Computed values

Within transition-state theory on optB88-vdW//r²SCAN+rVV10, the reaction [C4H7O2]* + HfCp(NMe2)3 → NMe2* + [C4H7O2]Hf(C5H5)(NMe2)2 (HfCp(NMe2)3 = (cyclopentadienyl)tris(dimethylamido)hafnium) at a full inhibitor layer of butanoic acid (bound by nPrCOOH + OH* → C4H7O2* + H2O; 3.4 per nm²), less one molecule per cell, on amorphous SiO2 film surface with an areal OH density of 4.1/nm² (at a gas pressure of 10 Pa, in a 1.45 nm² simulation cell) (remark: not checked against measurements; a higher saddle may lie on the way; an unconfirmed saddle; one patch of a glass that a learned potential made; the by-product is still bonded; the separated products may be too high; the slab has a lower form; with estimated vibrations) is found to have a lg(r_net / s⁻¹) per site, competing pathways excluded, T = 150 °C of -12.5, a lg(r_net / s⁻¹) per site, competing pathways excluded, T = 250 °C of -9.4 and a lg(r_net / s⁻¹) per site, competing pathways excluded, T = 350 °C of -8.7.